compound  symmetry  system  method  remark  result
InGa3Te4  P3m1  Te_In[0] center, pure-element reservoirs, 32-atom supercell  PET-OMat-S+D3(BJ) (machine-learned potential)  -  energy of formation 1.63 eV
bcc Fe  -  (111) surface, 4.0 Å thick layer  DFT (PBEsol)  -  D(E) averaged from about 0.2 eV below to about 0.2 eV above EF 1.194 states/eV per atom; near-EF spin polarization -6.82 %; highest spin moment of any atom 2.821 μ_B
ZnS  -  (110)-oriented film, film thickness ~10 Å  SCAN  -  E_vac − E_CBM 3.35 eV
TiWN2  Imm2  -  DFT-LDA  -  calculated bandgap 0.00 eV
FeAlF5  Immm  (100) surface, 3.6 Å thick layer  DFT (PBE)  -  magnetic moment per atom 0.57 Bohr magnetons per atom
Ga4Bi3Sb  I4mm  S_Bi center (site 2 of 2), sublattice concentration 1/12  DFT-LDA  -  D(E) averaged from about 0.4 eV below to about 0.4 eV above EF 0.332 states/eV per atom
W2MoSi6  C2/m  (100) surface, 7.8 Å film  r2SCAN+SOC  -  work function Φ 4.58 eV
Sr2PdO3  Immm  Va_O[0] center (next to 2 Pd), pure-element reservoirs, 30-atom supercell  DFT-LDA  doubtful: it includes the strain energy of another functional's geometry  energy of formation 3.79 eV